DFT results

| Formula | Space group | Case | Functional | Remark | Result |
|---|---|---|---|---|---|
| Si(110) with adsorbed H covering the rest of the surface | - | band of the scissor of SiH2 bonded to Ge and Si (one mode per cell) at the reacting site after the step Si2H6(g) → Si2H5* + H* (at two bonded surface atoms (bare Si and bare Ge)), computational cell 1.3 nm² in area | GGA-PBEsol | not checked against measurements; the product may have lower forms; rough, from few k-points | sum of the two in-plane components of the infrared intensity per cell 10 km/mol |
| HZO (HfZrO₄) | P2₁ | substitutional Zn impurity at the Hf site (Zn_Hf), ordered phase of the alloy | DD-RSH-CAM | - | Zn displacement from the ideal lattice site, charge state +2 0.49 Å |